Zn<sub>2</sub>SnO<sub>4</sub> (P<sub>4122</sub>) with 3.12% of the Zn atoms replaced by Ce (7.7×10²⁰ cm⁻³), ordered neutral dopants, site CN = 4 (O neighbors), undoped-host lattice (r2SCAN), w/o SOC | DFT-r2SCAN (remark: not checked against measurements; the relaxation didn't fully converge) | mean energy of the third-lowest majority-spin Ce f level in the conduction band (above the valence band edge) 4.54 eV | bottom of the third-lowest majority-spin Ce f level in the conduction band (above the valence band edge) 4.31 eV | top of the third-lowest majority-spin Ce f level in the conduction band (above the valence band edge) 4.69 eV | filling of the third-lowest majority-spin Ce f level in the conduction band 0.0 % | share on Ce of the third-lowest majority-spin Ce f level in the conduction band 85 %